Simulation summary

Formula  Case  Functional  Remark  Result
clean bixbyite-type In2O3(111)  etch step Br2(g) → Br (on 1 O) + Br (on 2 In) (Br2 breaking its Br-Br bond), lateral cell size: 1.78 nm²  HSE06-D3(BJ)//r2SCAN+rVV10  not checked against measurements; a barrierless path may exist; a lower path may exist  activation energy Ea with respect to the adsorbed reactant state 0.19 eV; E(TS) − E(separated reactants) -0.61 eV; activation energy of the reverse reaction 0.98 eV
SnF4(001)  ligand transfer F* + AlCl(CH3)2 → CH3* + AlFCl(CH3), which hands CH3 to a top Sn atom (originally bonded to 6 F), 1.65 nm² cell  r2SCAN+rVV10  this method missed its lab check on barriers; a higher saddle may lie on the way; the barrier may be largely the molecule's release from another site  energy barrier from the adsorbed state 0.57 eV; energy of the transition state relative to the isolated reactants -0.35 eV; backward barrier from the adsorbed product state 2.68 eV; overall barrier height with desorption, max(Ej − Ei) for state j after state i 1.20 eV
α-cristobalite SiO2(101) surface with 4.9 single silanol groups/nm²  reaction O-Ti(OEt)3* + H2O → O-Ti(OH)(OEt)2* + EtOH (co-reactant's ligand exchange; following O-H* + Ti(OEt)4 → O-Ti(OEt)3* + EtOH; the grafted Ti is bonded to one O of the surface), computational cell spanning 1.63 nm^2  rev-vdW-DF2//r2SCAN+rVV10  r2SCAN+rVV10 missed its lab check on barriers  reaction barrier with respect to the adsorbed initial state 0.31 eV; ΔE‡ relative to separated reactants -0.36 eV; backward activation energy from the adsorbed product complex 0.20 eV; overall kinetic barrier (largest E_later − E_earlier over all pairs of states, counting desorption) 0.98 eV
bare HfO2(-111) slab of the monoclinic polymorph  reaction SiCl3* → SiCl2* + Cl* (further dissociation; following Si2Cl6 → SiCl3* + SiCl3*; the grafted Si is bonded to one O of the surface; SiCl3 = trichlorosilyl), 1.31 nm² simulation cell  HSE06-D3(BJ)//r2SCAN+rVV10  not checked against measurements  forward activation energy 0.80 eV; reverse reaction barrier 0.84 eV
otherwise H-covered Ge(001)-2×1  reaction Br* + H* → HBr(g) (recombinative desorption) at facing atoms of two dimer rows (Ge-Br and Sn-H), 2.56 nm² cell  r2SCAN+rVV10  this method missed its lab check on barriers; a spin crossing wasn't calculated; a state with two lone dangling bonds may have a lower, spin-polarized form; no saddle was found  forward activation energy 2.24 eV
a-Ga2O3  reaction Ga-O + NH3 → Ga-NH2 + H-O of one molecule with one Ga-O bond, for the bond that gave the lowest TS in the search  rev-vdW-DF2 on r2SCAN+rVV10 geometries  barely checked against measurements; a learned potential made the glass; probably about 0.2 eV too low, to judge by coupled cluster on molecules; the search is unsure in glasses with a metal; the attacked bond doesn't fully break  activation energy Ea from the lowest-energy pre-reaction state at the bond 0.91 eV
β-Si3N4(0001) surface with 6.0 NH2 and 6.0 NH groups per nm²  etch step (*N)2(*NH)SiF + HF(g) + NH3(g) → (*N)2SiF2···*NH2 + NH3(g) (HF adding across the Si-N back bond (to *NH), with NH3 as the proton's relay), in-plane supercell area: 1.50 nm2  ωB97M-V//r2SCAN+rVV10 with a CCSD(T) cluster correction  r2SCAN+rVV10 missed its lab check on barriers  energy barrier from the adsorbed state 1.90 eV; energy of the transition state relative to the isolated reactants 0.79 eV; reverse barrier from an intermediate 1.02 eV; overall barrier height with desorption, max(Ej − Ei) for state j after state i 1.90 eV
OH/H-terminated GaAs(110), with one OH per surface Ga and one H per surface As  reaction O-H* + Si2Cl6 → O-Si(SiCl3)Cl2* + HCl (first ligand exchange; SiCl3 = trichlorosilyl), 1.35 nm² simulation cell  r2SCAN+rVV10  this method missed its lab check on barriers; a lower path may exist  energy barrier measured from the adsorbed state 0.11 eV; apparent activation energy (TS relative to the separated reactants) -0.45 eV; backward barrier from the adsorbed products 0.65 eV; overall kinetic barrier for reaction and desorption (largest cumulative climb between any state and a later one) 0.22 eV